DFT results

| crystal | space group | system | method | result |
|---|---|---|---|---|
| BiMnGeO5(001) | C2/c, #15 | outermost layer a half-occupied layer of Mn, subsurface O | r2SCAN+U | surface relaxation Δz of the outer Mn atoms (relative to the slab center, outward positive) -1.79 Å |
| Li7Sn2(100) | Cmmm, #65 | outermost layer 2 Li, subsurface Li3Sn | r²SCAN | surface relaxation Δz of the outer Li atoms (relative to the slab center, outward positive) -0.05 Å |
| MgHfF6(100) | Fm-3m, #225 | outermost layer a half-occupied layer of F, subsurface MgHfF4 | r²SCAN | surface relaxation Δz of the outer F atoms (relative to the slab center, outward positive) 0.05 Å |
| LiSr2Al(CN2)4(11-1) | C2/c, #15 | outermost layer 2 Sr, subsurface N | r²SCAN | surface relaxation Δz of the outer Sr atoms (relative to the slab center, outward positive) -0.42 Å |
| PrAgPb(10-10) | P6_3mc, #186 | outermost layer a half-occupied layer of Pr, subsurface AgPb | r²SCAN | surface relaxation Δz of the outer Pr atoms (relative to the slab center, outward positive) -0.45 Å |
| KGaBr4(11-20) | R3c, #161 | outermost layer a half-occupied layer of Br, subsurface a half-occupied layer of Br and K | r2SCAN+rVV10 | surface relaxation Δz of the outer Br atoms (relative to the slab center, outward positive) 0.09 Å |
| Sr2GeN2(001) | P4_2/mbc, #135 | outermost layer Sr2GeN2, subsurface Sr2GeN2 | r²SCAN | surface relaxation Δz of the outer Sr atoms (relative to the slab center, outward positive) -0.01 Å; surface relaxation Δz of the outer Ge atoms (relative to the slab center, outward positive) 0.07 Å; surface relaxation Δz of the outer N atoms (relative to the slab center, outward positive) -0.11 Å |
| T2-V5SiB2(101) | - | outermost layer a half-occupied layer of V, subsurface V and B | r²SCAN | surface relaxation Δz of the outer V atoms (relative to the slab center, outward positive) -0.14 Å |
| In3GaP4 | P-43m | (100) surface, ending in half a plane of In over 2 P | r²SCAN | surface relaxation Δz of the outer In atoms (relative to the slab center, outward positive) -1.10 Å |
| YPt5Al2 | I4/mmm | (101) surface, ending in half a plane of Pt over Pt and Al | r²SCAN | surface relaxation Δz of the outer Pt atoms (relative to the slab center, outward positive) -0.08 Å |
| HgGeS(013) | Pmmn, #59 | outermost layer S, subsurface Hg | r2SCAN+rVV10 | surface relaxation Δz of the outer S atoms (relative to the slab center, outward positive) 0.12 Å |
| BiTeS(001) | C2/m, #12 | outermost layer Bi, subsurface TeS | r2SCAN+rVV10 | surface relaxation Δz of the outer Bi atoms (relative to the slab center, outward positive) -0.16 Å |